reaction AlH2(N(CH3)3)* → AlH2* + N(CH3)3* on Al-terminated γ-TiAl(110) by harmonic transition-state theory on rev-vdW-DF2 (remark: this method missed its lab check on barriers) -> base-10 logarithm of the forward reaction rate constant in s⁻¹ at 200 °C 7.6, base-10 logarithm of the forward reaction rate constant in s⁻¹ at 300 °C 8.6, base-10 logarithm of the forward reaction rate constant in s⁻¹ at 400 °C 9.4, log10(k_rev/s⁻¹) at 300 °C, per site at unit coverages 8.4
HfO2/SiO2 gate stack on Si0.5Ge0.5(001) biaxially strained to Si, model's 2 Si atoms bonded to two Si, one Ge and one H in the Si0.5Ge0.5 in a stack by PBEsol on HSE06 geometries (remark: atoms' shifts narrowly missed their lab check; one small model of the interface; the alloy is an ordered stand-in; the frozen core made Si's shifts 12% too large in test molecules) -> average initial-state Si 2p core-level shift relative to the mean binding energy inside the Si0.5Ge0.5 -0.22 eV, lowest initial-state shift ΔEB of the Si 2p level relative to its mean in the interior of the Si0.5Ge0.5 -0.34 eV, maximum silicon 2p binding-energy shift neglecting final-state relaxation, relative to the Si0.5Ge0.5-interior mean -0.10 eV
zinc-blende Ge0.5Si0.5 (space group #216), As on the Si site by r2SCAN meta-GGA -> Bader charge of the As atom in charge state +1 -0.44 e
SiH4 on H-precovered Ru(0001) at one monolayer, H in fcc hollows, undissociated, 0.99 molecules/nm² by r2SCAN+rVV10 -> Q_Bader(adsorbate), net -0.01 e, change in surface work function due to the adsorbate -0.04 eV
amorphous InGaZnO4 of low density (4.75 g/cm³), O atom (neighbours Ga at 1.83 Å (which has 3 O), Ga at 1.91 Å (4 O), In at 2.17 Å (5 O); 3.24 Å from the defect) at an O vacancy (charge +1; the missing O was bonded to 1 In and 1 Ga; nearest metals Ga at 1.9 Å, In at 1.9 Å, In at 3.2 Å, Zn at 3.5 Å and Zn at 3.9 Å) by LAK on r2SCAN geometries (remark: not checked against measurements; a learned potential made the glass; this form is never the stable one in HSE06) -> ¹⁷O isotropic hyperfine coupling constant -45.4 MHz, ¹⁷O hyperfine principal value (smallest in magnitude) -34.0 MHz, ¹⁷O HFC tensor principal value of intermediate magnitude -34.4 MHz, ¹⁷O hyperfine coupling Azz (largest-magnitude principal value) -67.8 MHz
rock-salt TiN (space group Fm-3m), Zn on Ti's site next to a vacancy of Ti, in the lowest form on its migration path by RPBE (remark: a rival form or path lies close; not checked against measurements) -> minimum principal component of the elastic dipole tensor (positive = expansive) -5.1 eV, intermediate principal elastic dipole component (sign convention: positive = expansive) -2.3 eV, elastic dipole tensor, max. principal value (> 0 for expansion) -2.3 eV
GaAs (space group F-43m), Si on As's site at the As core of the Frank partial of vacancy type, Burgers vector 1/3⟨111⟩, line along ⟨110⟩, fault plane (111), lowest core structure found, one defect per 16.0 Å of line by dielectric-dependent r2SCAN hybrid on r2SCAN geometries (remark: the same calculation in r2SCAN missed its lab check in Si; includes the potential of a charged line, which depends on the cell) -> segregation energy to the dislocation for charge state -1, sign chosen so that positive means attraction 0.58 eV
amorphous SiOCN with 11 at.% H (Si40O40N18C10H14 model), reaction Si-O + HF → Si-F + H-O of one molecule with one Si-O bond, at one 1.65 Å bond picked for a low transition state, with the attacked Si bonded to 1 O, 2 N and 1 C, and the leaving O to 2 Si at an angle of 121° to the bond, with the molecule beside it, before it reacts by r2SCAN+rVV10 (remark: the glass is a bond-switching model) -> internuclear distance r between the attacked silicon and the leaving oxygen 1.65 Å, Si···F separation of the attacked centre and the guest molecule's F 3.53 Å, distance d(F–H) between the molecule's F and the H being transferred 0.96 Å, internuclear distance r from the migrating H to the leaving-group O 3.37 Å
Si(100)-(2×1) with one OH and one H coadsorbed on each dimer in a non-alternating arrangement along the row, O atom (bonded to Mo; one of 2 alike) of intact adsorbed MoO2Cl2, at a coverage of 0.85/nm² by PBEsol ΔSCF on r2SCAN+rVV10 geometries (remark: not checked against measurements; at best metastable, as a reacted form is lower; less sure, as electrons probably drifted into a level that the hole pulls down) -> EB(O 1s) − EB(O 1s, O bonded to Mo in MoO2Cl2 gas) -3.24 eV
gas-phase reaction GeCl3(OMe) → GeCl2(OMe) + Cl by a collision-limit estimate on r2SCAN-D4//PBE0-D3(BJ) (remark: not checked against measurements) -> log10 of an upper bound on the high-pressure rate constant in s⁻¹ at 200 °C -23.1, log10 of an upper bound on the high-pressure rate constant in s⁻¹ at 300 °C -16.0, log10 of an upper bound on the high-pressure rate constant in s⁻¹ at 400 °C -11.0
the gas-phase reaction Zr(MeCp)F3 → Zr(MeCp)F2 + F by a collision-limit estimate on CCSD(T)//PBE0-D3(BJ) (remark: not checked against measurements) -> log10 of an upper bound on the high-pressure rate constant in s⁻¹ at 200 °C -51.4, log10 of an upper bound on the high-pressure rate constant in s⁻¹ at 300 °C -39.5, log10 of an upper bound on the high-pressure rate constant in s⁻¹ at 400 °C -31.1
the reaction BH3* → BH2* + H* on Mo(321) by RPBE//rev-vdW-DF2 -> activation barrier relative to the adsorbed reactant 0.04 eV, apparent activation barrier, referenced to the gas-phase reactant -2.25 eV
t-HfO2 (110) slab in vacuum (P42/nmc, 6 cation layers), Miller indices referred to a 3.6 × 3.6 × 5.2 Å cell, clean surface, symmetry-constrained by r2SCAN+rVV10 (remark: not checked against measurements; keeps its phase only while its symmetry is held) -> mean cation–O bond length for 2-coordinate O at the surface 2.03 Å, average Bader charge of 2-fold coordinated surface O -1.27 e, mean cation–O bond length for 4-coordinate O at the surface 2.24 Å, average Bader charge of 4-fold coordinated surface O -1.34 e
aluminum vacancy defect on the (111)-oriented surface of CsCl-type RhAl terminated by Al atoms, lowest-energy termination, no surface reconstruction by RPBE + transition-state theory with r2SCAN vibrations (remark: the same calculation in r2SCAN missed its lab check on pure metals' adatoms; this ideal face wouldn't be stable in equilibrium) -> log10 D_defect (cm²/s) at 300 °C -12.5, decimal logarithm of the thickness-weighted surface mass diffusivity δD in cm³/s at 100 °C in the stoichiometric crystal -32.7, decimal logarithm of the thickness-weighted surface mass diffusivity δD in cm³/s at 300 °C in the stoichiometric crystal -24.6, decimal logarithm of the thickness-weighted surface mass diffusivity δD in cm³/s at 400 °C in the stoichiometric crystal -22.3
α-cristobalite SiO2(101) surface with 4.9 single silanol groups per nm², Al atom (in CH3Al; bonded to C, and to 2 O of the surface) of the adsorbed product of the step O-AlMe2* + H → O-AlMe* + CH4 (earlier: AlMe3 monomer binds at O-H and loses Me as CH4), at a coverage of 0.61/nm² by HSE06 ΔSCF on r2SCAN+rVV10 geometries (remark: not checked against measurements; the product may have lower forms) -> XPS chemical shift of Al 2p3/2 with respect to Al bound to 3 C in gaseous trimethylaluminium 0.17 eV
gas-phase reaction SeH → Se + H by ωB97M-V//PBE0-D3(BJ) -> bond dissociation energy at 298 K (as an enthalpy) 312.3 kJ mol⁻¹, ΔG (298 K, 1 bar) 287 kJ mol⁻¹, ΔG (500 K, 1 bar) 268 kJ mol⁻¹, ΔG (700 K, 1 bar) 249 kJ mol⁻¹
process RhI2(g) + e⁻ → RhI(g) + I⁺(g) + 2e⁻ by B2GP-PLYP-D3(BJ)//ωB97X-D3(BJ) (remark: not checked against measurements; includes a large, rough spin-orbit shift; a ground state's spin is unsure) -> thermochemical reaction threshold ΔE(0 K) 12.11 eV
Ru(CO)2 adsorbed on Al-terminated RuAl(100) by RPBE//rev-vdW-DF2 (remark: the same calculation in rev-vdW-DF2 missed its lab check) -> ΔE_form (ref. Ru(s), CH4(g), H2O(g), H2(g)) 2.64 eV
interstitial O in non-crystalline In-Ga oxide of metal ratio In:Ga = 3:1, peroxide dumbbell when relaxed at charge 0, O–Ga 2.04 Å and O–In 2.14 Å at one end, O–In 2.16/2.32/2.40 Å at the other by HSE06 hybrid DFT (remark: a learned potential made the glass; not checked against measurements, and a related check on crystals missed; one site in one model) -> (0/2-) charge transition level above the VBM 1.83 eV
gaseous GaCl2Br, name: bromodichlorogallium by ωB97M-V//ωB97X-D3(BJ) -> Br 4p component of the MO emptied upon vertical ionization 89 %, Cl 3p component of the MO emptied upon vertical ionization 10 %, r_rms of the orbital vacated on vertical ionisation 1.6 Å
Si–O bond scission by the F⁻ ion in water for the SiH2(OH)–OSiH3 cluster model of hydrogen silsesquioxane (HSQ), microsolvated by 3 extra waters, 1 mol/L etchant, associative route by LC-ωPBE-D3(BJ)/SMD//B3LYP-D4 (remark: this method missed its lab check) -> G(reactant complex) − G(separated reactants) at 25 °C 28.8 kJ mol⁻¹, first transition-state free energy referenced to the reactants at infinite separation (silicon–fluorine bond formation, 25 °C) 52.1 kJ mol⁻¹, ΔG of the adduct intermediate with respect to the separate reactants at 25 °C 28.2 kJ mol⁻¹, Gibbs free energy of the product complex relative to the separated reactants at 25 °C 46.0 kJ mol⁻¹
removal of one neutral CH2 fragment from the free CF3CH2⁻ ion to leave CF3⁻, parent molecule: 2,2,2-trifluoroethyl radical by ωB97M-V//ωB97X-D3(BJ) (remark: not checked against measurements) -> reaction energy for dissociation at 0 K 4.29 eV
Li2Rh3B2 (space group #55), at the r2SCAN equilibrium geometry, lattice constants ordered c < a < b by HSE06 hybrid DFT -> Sharvin conductance per unit area through the (111) plane 0.357 ×10¹⁵ S/m²
3C-carborundum, Ba on the Si site, q = +2, 2S = 4, no scattering by free electrons or holes by HSE06 (partly with r2SCAN force constants) + T-matrix and Boltzmann transport (remark: the same calculation in r2SCAN missed its lab check on dopants that give free carriers; the defect's scattering is probably a little low; leaves out scattering by the defect's spin or reorientation; may not be converged in the phonon mesh) -> defect density required to reduce the lattice thermal conductivity by 10% at 300 K 2.4e+18 cm^-3, defect density required to reduce the lattice thermal conductivity by 50% at 300 K 3.8e+19 cm^-3